First-principles data

CaY2Pd2 [P4/mbm]; DFT-r2SCAN; first-neighbor distance r(Pd–Pd) 2.95 Å; nearest-neighbour bond length d(Y–Pd) 3.02 Å; nearest-neighbour bond length d(Ca–Pd) 3.09 Å
Ca2Mg12Al7 [P-3]; DFT-r2SCAN; ρ × λ (worst axis) 20.4 ×10⁻¹⁶ Ω m²
Cs2K3AuP2 [P63/mmc]; DFT-HSE06; calculated bandgap energy 1.04 eV
Ca3Hf2TaN6 [C2/m]; DFT-r2SCAN; Drude plasma frequency 3.58 eV; r.m.s. Fermi speed 6.51 ×10⁵ m/s; ρ0 × λ 25.7 ×10⁻¹⁶ Ω m²; plasma frequency along the direction where it is lowest 3.06 eV; maximum Drude plasma frequency 4.09 eV; ρλ along the most favorable axis 20.8 ×10⁻¹⁶ Ω m²